Q: What does r²SCAN give for Ca₂GaRh₃Si₄ in P4̄m2?
A: The colour CIELAB (L*) is 77, the colour CIELAB (a*) is 9, the colour CIELAB (b*) is 10 and the colour CIELAB (C*) is 13.

Q: What does r2SCAN+rVV10 give for BiLa₄Se₂Si in P2/m?
A: The colour CIELAB (L*) is 62, the colour CIELAB (a*) is -1, the colour CIELAB (b*) is -4 and the colour CIELAB (C*) is 4.

Q: What does r²SCAN give for AlB₂Co₂ in P4/mbm?
A: The colour CIELAB (L*) is 68, the colour CIELAB (a*) is 6, the colour CIELAB (b*) is 2 and the colour CIELAB (C*) is 6.

Q: What does r²SCAN give for Y3Au2Zn4 in C2/m?
A: The colour CIELAB (L*) is 82, the colour CIELAB (a*) is -4, the colour CIELAB (b*) is 20 and the colour CIELAB (C*) is 21.

Task: estimate the r²SCAN result for B₂IrRhY in I4̄m2.
Answer: colour CIELAB (L*) 71, colour CIELAB (a*) 2, colour CIELAB (b*) 1 and colour CIELAB (C*) 2

Q: What does r²SCAN give for Ag₄Ba₂SbSn₃ in P4̄m2?
A: The colour CIELAB (L*) is 69, the colour CIELAB (a*) is 11, the colour CIELAB (b*) is -7 and the colour CIELAB (C*) is 13.

Q: What does r²SCAN give for Sc2Hf2N3 in C2/m?
A: The colour CIELAB (L*) is 75, the colour CIELAB (a*) is 0.00, the colour CIELAB (b*) is 1 and the colour CIELAB (C*) is 1.

Q: What does r²SCAN give for GaNi₂SiY in P4/nmm?
A: The colour CIELAB (L*) is 77, the colour CIELAB (a*) is 1, the colour CIELAB (b*) is 7 and the colour CIELAB (C*) is 7.

Task: estimate the r²SCAN result for AlCr₂Ni₉ in P4/mmm.
Answer: colour CIELAB (L*) 86, colour CIELAB (a*) -1, colour CIELAB (b*) 3 and colour CIELAB (C*) 3

Q: What does r²SCAN give for Ca₂Ni₃RhSi₄ in P4̄m2?
A: The colour CIELAB (L*) is 80, the colour CIELAB (a*) is -1, the colour CIELAB (b*) is 10 and the colour CIELAB (C*) is 10.

Q: What does r²SCAN give for TaNb2V in P4/mmm?
A: The colour CIELAB (L*) is 80, the colour CIELAB (a*) is -1, the colour CIELAB (b*) is 3 and the colour CIELAB (C*) is 4.

Q: What does r²SCAN give for Os₂Pu in Fd3̄m?
A: The colour CIELAB (L*) is 85, the colour CIELAB (a*) is 1, the colour CIELAB (b*) is 5 and the colour CIELAB (C*) is 5.